DFT results

- amorphous In-Ga-Zn oxide (In:Ga:Zn = 5:1:6), Zn atom (neighbours O at 1.97, 1.98 and 1.98 Å; H at 1.59 Å; nearest metal Zn at 2.84 Å; 1.59 Å from the defect) at an O vacancy holding one H (charge -1; as H on metal; the missing O was bonded to 2 In and 2 Zn; nearest metals In at 1.6 Å, In at 1.9 Å, In at 2.5 Å, Zn at 2.5 Å and Zn at 2.8 Å): r²SCAN (remark: not checked against measurements; a learned potential made the glass; it may ionize in a larger cell; metals trap two of the electrons, and in HSE06 such forms are almost never as stable as charge +1; includes a lasting rearrangement of the glass; without the cell's charged background, about 0.2 eV higher per unit of positive charge; with the core hole its sign may differ) initial-state chemical shift of the Zn 1s binding energy from its mean in the defect-free film 0.32 eV, defect-induced initial-state shift in the Zn 1s binding energy of the same atom 0.61 eV
- vacuum-separated ZrO₂ (100) slab containing 6 cation planes and constructed from the nonpolar orthorhombic structure (space group Pbcn), hkl for a 5.0 × 5.6 × 5.2 Å cell, ε_biax = -1.5%, bare: HSE06 on r²SCAN+rVV10 geometries (remark: not checked against measurements) energy of the bulk counterpart under the same strain above the strain-free bulk P21/c phase 134.8 meV per cation
- the reaction MoOCl3* + H* → MoOCl2* + HCl* on Mo(110): rev-vdW-DF2 (remark: this method puts whole depositions too far uphill) energy change of the surface reaction, each species adsorbed on its own 2.13 eV
- the first transition state in the aqueous cleavage of the Si-N bond of Si(SiH3)(NH2)2-NHSiH3 (a cluster model of silicon-rich nitride) by water (helped by H3PO4), 3 further explicit waters, etchant at 1 mol/L, associative path; at this point: Si-O forms: B3LYP-D4/C-PCM Si–N_LG distance (LG: leaving group) 1.746 Å, magnitude of the imaginary vibrational frequency 70 cm⁻¹, forming Si–O bond distance 2.535 Å, attack angle relative to the bond to the leaving group 82 degrees
- bromine transfer from HfNBr* to the Hf/N-terminated HfN(100) surface to give HfN* and Br*: r²SCAN+rVV10//rev-vdW-DF2 (remark: the same calculation in rev-vdW-DF2 missed its lab check; the program warned about an electronic state) ETS − EIS, with the adsorbed reactant as initial state 0.60 eV
- 2H-WSe₂, palladium at the tungsten position: r²SCAN+rVV10 (remark: this charge state isn't settled) dNN(Pd–Se) at q = +1 2.43 Å, off-center displacement of Pd (charge state +1) 0.53 Å
- gas-phase reaction Ru(EtCp)(dmpd) + NH3 → Ru(dmpd)(NH2) + EtCpH, dmpd: 2,4-dimethylpentadienyl: PBE0-D3(BJ) (remark: not checked against measurements) ΔH(298 K) of reaction 237.0 kJ/mol, entropy of reaction at 298 K and 1 bar 54 J/(mol K)
- an adatom of Cu on free-standing monolayer phosphorene: HSE06 (remark: such sites, shapes and spins missed their lab check) M_tot (spin only, q = +1) 0.0 μ_B, minimum Cu–P distance for defect charge +1 2.23 Å, h_Cu above the outer atomic plane (q = +1) 1.05 Å, QB(Cu) at q = +1 0.40 e, M_tot (spin only, q = 0) 1 μ_B, minimum Cu–P distance for defect charge 0 2.23 Å